Simulation summary

Task: estimate the scalar-relativistic r2SCAN result for the isolated neutral K–Rb diatomic system (spin-polarized (unrestricted), lowest state found).
Answer: expectation value of the total spin-squared operator S² at r = 3.25 Å 0.00 and expectation value of the total spin-squared operator S² at r = 3.5 Å 0.00

Q: What does scalar-relativistic r2SCAN give for the isolated neutral N–Al diatomic system (spin-polarized (unrestricted), lowest state found)?
A: The expectation value of the total spin-squared operator S² at r = 0.7 Å is 0.00, the expectation value of the total spin-squared operator S² at r = 0.8 Å is 0.00, the expectation value of the total spin-squared operator S² at r = 0.9 Å is 0.00, the expectation value of the total spin-squared operator S² at r = 1 Å is 0.00, the expectation value of the total spin-squared operator S² at r = 1.1 Å is 0.45 and the expectation value of the total spin-squared operator S² at r = 1.2 Å is 0.64.

Task: estimate the scalar-relativistic r2SCAN result for the isolated neutral Cd–Cs diatomic system (spin-polarized (unrestricted), lowest state found).
Answer: expectation value of the total spin-squared operator S² at r = 2.4 Å 0.76, expectation value of the total spin-squared operator S² at r = 2.6 Å 0.76, expectation value of the total spin-squared operator S² at r = 2.8 Å 0.76, expectation value of the total spin-squared operator S² at r = 3 Å 0.75, expectation value of the total spin-squared operator S² at r = 3.25 Å 0.75 and expectation value of the total spin-squared operator S² at r = 3.5 Å 0.75

Q: What does scalar-relativistic r2SCAN give for an isolated pair of neutral Mn and Cu atoms (lowest electronic state found, spin-unrestricted)?
A: The expectation value of the total spin-squared operator S² at r = 0.6 Å is 2.03, the expectation value of the total spin-squared operator S² at r = 0.7 Å is 2.02, the expectation value of the total spin-squared operator S² at r = 0.8 Å is 2.02, the expectation value of the total spin-squared operator S² at r = 0.9 Å is 2.02, the expectation value of the total spin-squared operator S² at r = 1 Å is 2.05 and the expectation value of the total spin-squared operator S² at r = 1.1 Å is 2.06.

Q: What does scalar-relativistic r2SCAN give for the isolated neutral Zn–Hg diatomic system (spin-polarized (unrestricted), lowest state found)?
A: The expectation value of the total spin-squared operator S² at r = 1.4 Å is 0.00, the expectation value of the total spin-squared operator S² at r = 1.5 Å is 0.00, the expectation value of the total spin-squared operator S² at r = 1.6 Å is 0.00, the expectation value of the total spin-squared operator S² at r = 1.8 Å is 0.00, the expectation value of the total spin-squared operator S² at r = 2 Å is 0.00 and the expectation value of the total spin-squared operator S² at r = 2.2 Å is 0.00.

Task: estimate the scalar-relativistic r2SCAN result for an isolated pair of neutral Br and I atoms (lowest electronic state found, spin-unrestricted).
Answer: expectation value of the total spin-squared operator S² at r = 2.2 Å 0.00 and expectation value of the total spin-squared operator S² at r = 2.4 Å 0.00

Q: What does scalar-relativistic r2SCAN give for the isolated neutral Cr–Nb diatomic system (spin-polarized (unrestricted), lowest state found)?
A: The expectation value of the total spin-squared operator S² at r = 1.2 Å is 0.75, the expectation value of the total spin-squared operator S² at r = 1.3 Å is 0.75, the expectation value of the total spin-squared operator S² at r = 1.4 Å is 0.75, the expectation value of the total spin-squared operator S² at r = 1.5 Å is 0.75, the expectation value of the total spin-squared operator S² at r = 1.6 Å is 0.80 and the expectation value of the total spin-squared operator S² at r = 1.8 Å is 1.87.

Task: estimate the scalar-relativistic r2SCAN result for the isolated neutral P–Kr diatomic system (spin-polarized (unrestricted), lowest state found).
Answer: expectation value of the total spin-squared operator S² at r = 3 Å 3.75, expectation value of the total spin-squared operator S² at r = 3.25 Å 3.75 and expectation value of the total spin-squared operator S² at r = 3.5 Å 3.75

Q: What does scalar-relativistic r2SCAN give for the isolated neutral Li–Sr diatomic system (spin-polarized (unrestricted), lowest state found)?
A: The expectation value of the total spin-squared operator S² at r = 1.4 Å is 3.75, the expectation value of the total spin-squared operator S² at r = 1.5 Å is 3.75, the expectation value of the total spin-squared operator S² at r = 1.6 Å is 3.75, the expectation value of the total spin-squared operator S² at r = 1.8 Å is 0.96, the expectation value of the total spin-squared operator S² at r = 2 Å is 0.97 and the expectation value of the total spin-squared operator S² at r = 2.2 Å is 0.98.

Q: What does scalar-relativistic r2SCAN give for an isolated pair of neutral H and In atoms (lowest electronic state found, spin-unrestricted)?
A: The expectation value of the total spin-squared operator S² at r = 0.6 Å is 2.00, the expectation value of the total spin-squared operator S² at r = 0.7 Å is 2.00, the expectation value of the total spin-squared operator S² at r = 0.8 Å is 2.00, the expectation value of the total spin-squared operator S² at r = 0.9 Å is 0.00, the expectation value of the total spin-squared operator S² at r = 1 Å is 0.00 and the expectation value of the total spin-squared operator S² at r = 1.1 Å is 0.00.

Task: estimate the scalar-relativistic r2SCAN result for the isolated neutral Ar–Sr diatomic system (spin-polarized (unrestricted), lowest state found).
Answer: expectation value of the total spin-squared operator S² at r = 3.25 Å 0.00, expectation value of the total spin-squared operator S² at r = 3.5 Å 0.00, expectation value of the total spin-squared operator S² at r = 3.75 Å 0.00 and expectation value of the total spin-squared operator S² at r = 4 Å 0.00

Q: What does scalar-relativistic r2SCAN give for the isolated neutral Ca–Sr diatomic system (spin-polarized (unrestricted), lowest state found)?
A: The expectation value of the total spin-squared operator S² at r = 2 Å is 2.03, the expectation value of the total spin-squared operator S² at r = 2.2 Å is 2.06, the expectation value of the total spin-squared operator S² at r = 2.4 Å is 2.10, the expectation value of the total spin-squared operator S² at r = 2.6 Å is 2.14, the expectation value of the total spin-squared operator S² at r = 2.8 Å is 2.16 and the expectation value of the total spin-squared operator S² at r = 3 Å is 1.16.

Task: estimate the scalar-relativistic r2SCAN result for an isolated pair of neutral Kr and Hg atoms (lowest electronic state found, spin-unrestricted).
Answer: expectation value of the total spin-squared operator S² at r = 0.35 Å 6.02, expectation value of the total spin-squared operator S² at r = 0.4 Å 6.01, expectation value of the total spin-squared operator S² at r = 0.45 Å 1.02, expectation value of the total spin-squared operator S² at r = 0.5 Å 2.01, expectation value of the total spin-squared operator S² at r = 0.6 Å 2.02 and expectation value of the total spin-squared operator S² at r = 0.7 Å 2.01

Q: What does scalar-relativistic r2SCAN give for an isolated pair of neutral Pd and Cd atoms (lowest electronic state found, spin-unrestricted)?
A: The expectation value of the total spin-squared operator S² at r = 0.35 Å is 6.24, the expectation value of the total spin-squared operator S² at r = 0.4 Å is 12.03, the expectation value of the total spin-squared operator S² at r = 0.45 Å is 6.05, the expectation value of the total spin-squared operator S² at r = 0.5 Å is 12.03, the expectation value of the total spin-squared operator S² at r = 0.6 Å is 0.00 and the expectation value of the total spin-squared operator S² at r = 0.7 Å is 0.00.

Q: What does scalar-relativistic r2SCAN give for an isolated pair of neutral Cl and Nb atoms (lowest electronic state found, spin-unrestricted)?
A: The expectation value of the total spin-squared operator S² at r = 2 Å is 6.01.

Q: What does scalar-relativistic r2SCAN give for the isolated neutral C–Y diatomic system (spin-polarized (unrestricted), lowest state found)?
A: The expectation value of the total spin-squared operator S² at r = 0.125 Å is 3.75, the expectation value of the total spin-squared operator S² at r = 0.15 Å is 3.75, the expectation value of the total spin-squared operator S² at r = 0.2 Å is 3.75, the expectation value of the total spin-squared operator S² at r = 0.25 Å is 3.75, the expectation value of the total spin-squared operator S² at r = 0.3 Å is 3.75 and the expectation value of the total spin-squared operator S² at r = 0.35 Å is 3.75.

Task: estimate the scalar-relativistic r2SCAN result for the isolated neutral Si–Bi diatomic system (spin-polarized (unrestricted), lowest state found).
Answer: expectation value of the total spin-squared operator S² at r = 0.6 Å 0.76, expectation value of the total spin-squared operator S² at r = 0.7 Å 0.75, expectation value of the total spin-squared operator S² at r = 0.8 Å 0.75, expectation value of the total spin-squared operator S² at r = 0.9 Å 0.75, expectation value of the total spin-squared operator S² at r = 1 Å 0.75 and expectation value of the total spin-squared operator S² at r = 1.1 Å 0.76

Q: What does scalar-relativistic r2SCAN give for the isolated neutral Tc–Au diatomic system (spin-polarized (unrestricted), lowest state found)?
A: The expectation value of the total spin-squared operator S² at r = 0.9 Å is 2.03, the expectation value of the total spin-squared operator S² at r = 1 Å is 2.02, the expectation value of the total spin-squared operator S² at r = 1.1 Å is 2.02, the expectation value of the total spin-squared operator S² at r = 1.2 Å is 2.01, the expectation value of the total spin-squared operator S² at r = 1.3 Å is 2.01 and the expectation value of the total spin-squared operator S² at r = 1.4 Å is 2.01.

Task: estimate the scalar-relativistic r2SCAN result for an isolated pair of neutral Li and In atoms (lowest electronic state found, spin-unrestricted).
Answer: expectation value of the total spin-squared operator S² at r = 0.8 Å 2.01, expectation value of the total spin-squared operator S² at r = 0.9 Å 2.02, expectation value of the total spin-squared operator S² at r = 1 Å 2.02, expectation value of the total spin-squared operator S² at r = 1.1 Å 2.02, expectation value of the total spin-squared operator S² at r = 1.2 Å 2.02 and expectation value of the total spin-squared operator S² at r = 1.3 Å 2.02

Task: estimate the scalar-relativistic r2SCAN result for the isolated neutral K–Cd diatomic system (spin-polarized (unrestricted), lowest state found).
Answer: expectation value of the total spin-squared operator S² at r = 0.6 Å 1.15, expectation value of the total spin-squared operator S² at r = 0.7 Å 0.76, expectation value of the total spin-squared operator S² at r = 0.8 Å 0.76, expectation value of the total spin-squared operator S² at r = 0.9 Å 0.76, expectation value of the total spin-squared operator S² at r = 1 Å 0.76 and expectation value of the total spin-squared operator S² at r = 1.1 Å 0.76

Task: estimate the scalar-relativistic r2SCAN result for the isolated neutral H–Lu diatomic system (spin-polarized (unrestricted), lowest state found).
Answer: expectation value of the total spin-squared operator S² at r = 1.3 Å 0.00, expectation value of the total spin-squared operator S² at r = 1.4 Å 0.00 and expectation value of the total spin-squared operator S² at r = 1.5 Å 0.00

Q: What does scalar-relativistic r2SCAN give for the isolated neutral C–La diatomic system (spin-polarized (unrestricted), lowest state found)?
A: The expectation value of the total spin-squared operator S² at r = 0.45 Å is 0.77, the expectation value of the total spin-squared operator S² at r = 0.5 Å is 0.77, the expectation value of the total spin-squared operator S² at r = 0.6 Å is 0.76, the expectation value of the total spin-squared operator S² at r = 0.7 Å is 0.75, the expectation value of the total spin-squared operator S² at r = 0.8 Å is 0.75 and the expectation value of the total spin-squared operator S² at r = 0.9 Å is 0.75.

Q: What does scalar-relativistic r2SCAN give for the isolated neutral H–Nb diatomic system (spin-polarized (unrestricted), lowest state found)?
A: The expectation value of the total spin-squared operator S² at r = 0.25 Å is 12, the expectation value of the total spin-squared operator S² at r = 0.3 Å is 12, the expectation value of the total spin-squared operator S² at r = 0.35 Å is 12, the expectation value of the total spin-squared operator S² at r = 0.4 Å is 6.01, the expectation value of the total spin-squared operator S² at r = 0.45 Å is 6.01 and the expectation value of the total spin-squared operator S² at r = 0.5 Å is 6.00.

Q: What does scalar-relativistic r2SCAN give for the isolated neutral In–Lu diatomic system (spin-polarized (unrestricted), lowest state found)?
A: The expectation value of the total spin-squared operator S² at r = 0.9 Å is 6.02, the expectation value of the total spin-squared operator S² at r = 1 Å is 6.02, the expectation value of the total spin-squared operator S² at r = 1.1 Å is 6.01, the expectation value of the total spin-squared operator S² at r = 1.2 Å is 6.01, the expectation value of the total spin-squared operator S² at r = 1.3 Å is 6.01 and the expectation value of the total spin-squared operator S² at r = 1.4 Å is 6.01.

Q: What does scalar-relativistic r2SCAN give for an isolated La⁰–La⁰ atom pair (spin-polarized (unrestricted), lowest state found)?
A: The expectation value of the total spin-squared operator S² at r = 0.35 Å is 2.01, the expectation value of the total spin-squared operator S² at r = 0.4 Å is 6.01, the expectation value of the total spin-squared operator S² at r = 0.45 Å is 0.00, the expectation value of the total spin-squared operator S² at r = 0.5 Å is 0.00, the expectation value of the total spin-squared operator S² at r = 0.6 Å is 0.00 and the expectation value of the total spin-squared operator S² at r = 0.7 Å is 2.00.

Task: estimate the scalar-relativistic r2SCAN result for the isolated neutral Cs–Hf diatomic system (spin-polarized (unrestricted), lowest state found).
Answer: expectation value of the total spin-squared operator S² at r = 0.4 Å 0.76, expectation value of the total spin-squared operator S² at r = 0.45 Å 0.77, expectation value of the total spin-squared operator S² at r = 0.5 Å 1.75, expectation value of the total spin-squared operator S² at r = 0.6 Å 0.75, expectation value of the total spin-squared operator S² at r = 0.7 Å 0.76 and expectation value of the total spin-squared operator S² at r = 0.8 Å 0.77

Task: estimate the scalar-relativistic r2SCAN result for the isolated neutral Se–In diatomic system (spin-polarized (unrestricted), lowest state found).
Answer: expectation value of the total spin-squared operator S² at r = 0.3 Å 0.75, expectation value of the total spin-squared operator S² at r = 0.35 Å 0.75, expectation value of the total spin-squared operator S² at r = 0.45 Å 3.75, expectation value of the total spin-squared operator S² at r = 0.5 Å 0.82, expectation value of the total spin-squared operator S² at r = 0.6 Å 3.75 and expectation value of the total spin-squared operator S² at r = 0.7 Å 0.76

Task: estimate the scalar-relativistic r2SCAN result for the isolated neutral Ar–Cd diatomic system (spin-polarized (unrestricted), lowest state found).
Answer: expectation value of the total spin-squared operator S² at r = 1.3 Å 0.00, expectation value of the total spin-squared operator S² at r = 1.4 Å 0.00, expectation value of the total spin-squared operator S² at r = 1.5 Å 0.00, expectation value of the total spin-squared operator S² at r = 1.6 Å 0.00, expectation value of the total spin-squared operator S² at r = 1.8 Å 0.00 and expectation value of the total spin-squared operator S² at r = 2 Å 0.00

Q: What does scalar-relativistic r2SCAN give for the isolated neutral S–Co diatomic system (spin-polarized (unrestricted), lowest state found)?
A: The expectation value of the total spin-squared operator S² at r = 1.1 Å is 3.76, the expectation value of the total spin-squared operator S² at r = 1.2 Å is 3.76, the expectation value of the total spin-squared operator S² at r = 1.3 Å is 3.76, the expectation value of the total spin-squared operator S² at r = 1.4 Å is 3.77, the expectation value of the total spin-squared operator S² at r = 1.5 Å is 3.77 and the expectation value of the total spin-squared operator S² at r = 1.6 Å is 3.77.

Q: What does scalar-relativistic r2SCAN give for an isolated pair of neutral Fe and Zr atoms (lowest electronic state found, spin-unrestricted)?
A: The expectation value of the total spin-squared operator S² at r = 0.6 Å is 2.01, the expectation value of the total spin-squared operator S² at r = 0.7 Å is 0.00, the expectation value of the total spin-squared operator S² at r = 0.8 Å is 0.00, the expectation value of the total spin-squared operator S² at r = 0.9 Å is 0.00, the expectation value of the total spin-squared operator S² at r = 1 Å is 0.00 and the expectation value of the total spin-squared operator S² at r = 1.1 Å is 0.00.

Q: What does scalar-relativistic r2SCAN give for the isolated neutral B–P diatomic system (spin-polarized (unrestricted), lowest state found)?
A: The expectation value of the total spin-squared operator S² at r = 0.3 Å is 0.00, the expectation value of the total spin-squared operator S² at r = 0.35 Å is 0.00, the expectation value of the total spin-squared operator S² at r = 0.4 Å is 0.00, the expectation value of the total spin-squared operator S² at r = 0.45 Å is 0.00, the expectation value of the total spin-squared operator S² at r = 0.5 Å is 0.00 and the expectation value of the total spin-squared operator S² at r = 0.6 Å is 0.00.

Task: estimate the scalar-relativistic r2SCAN result for the isolated neutral Ar–Lu diatomic system (spin-polarized (unrestricted), lowest state found).
Answer: expectation value of the total spin-squared operator S² at r = 2.2 Å 0.84, expectation value of the total spin-squared operator S² at r = 2.4 Å 0.85, expectation value of the total spin-squared operator S² at r = 2.6 Å 0.91, expectation value of the total spin-squared operator S² at r = 2.8 Å 0.90, expectation value of the total spin-squared operator S² at r = 3 Å 0.90 and expectation value of the total spin-squared operator S² at r = 3.25 Å 0.89